Q: What does PBEsol give for Na substituting for Al (6-fold site) in trigonal Pt₂Al₃ (P3̄m1, trigonal) (1 in 18)?
A: The DOS near E_F (about ±0.4 eV) is 0.216 states/eV per atom.

Task: estimate the r2SCAN+D3(BJ)-ATM result for Mg substituting for Bi in trigonal Ca₂Bi₂Se₅ (P3̄m1, trigonal) (1 in 8).
Answer: substitution energy -0.91 eV

Task: estimate the OFR2 result for a (0 1 0) slab of monoclinic Ga₃Al₂P₂Sb₃ (Cm, monoclinic) (8.3 Å film).
Answer: electron affinity (EA) 3.98 eV

Q: What does rVV10 give for rhombohedral NbV₃Te₈ (R3̄m, rhombohedral)?
A: The lowest zone-center optical phonon frequency (negative if imaginary) is -73.21 cm⁻¹.

Task: estimate the r2SCAN+SOC result for Se substituting for P in tetragonal Nb₅B₂P (I4/mcm, tetragonal) (12.5% Se).
Answer: DOS near E_F (about ±0.4 eV) 0.270 states/eV per atom

Q: What does LDA give for a (0 0 1) slab of cubic CuTeSe (P2₁3, cubic) (12.6 Å film)?
A: The work function Φ is 5.06 eV.

Q: What does r2SCAN give for a (1 1 0) slab of cubic TiTaMoRh (F4̄3m, cubic) (11.1 Å film)?
A: The average nearest-neighbor distance ⟨d_NN⟩ is 2.662 Å, the film thickness t from the outermost nuclear positions is 8.836 Å and the closest atom–atom distance is 2.616 Å.

Q: What does PBEsol give for a neutral Pd vacancy (site 3 of 5) in tetragonal NbMnPd₁₄ (P4/mmm, tetragonal) (32-atom cell, from the pure elements)?
A: The defect formation enthalpy ΔH_f is 1.81 eV.